Task: estimate the rev-vdW-DF2//r2SCAN+rVV10 result for adsorbed atomic H on clean monoclinic WO3(001) (areal density of adsorbates: 0.92 nm⁻²) (remark: not checked against measurements; the gap nearly closes, so it's sensitive to the cell and method).
Answer: electronic adsorption energy ΔE_ads, exothermic negative -2.85 eV and adsorption energy with respect to 1/2 H2(g) -0.42 eV

Q: What does vdW-DF2 give for SiPh(OMe)3 adsorbed on TiN(111), with a full layer of O in the places of the next N (coverage 0.68 per nm², intact) (remark: not checked against measurements; an idealized termination; a bond of the surface opens)?
A: The electronic adsorption energy ΔE_ads, exothermic negative is -2.02 eV.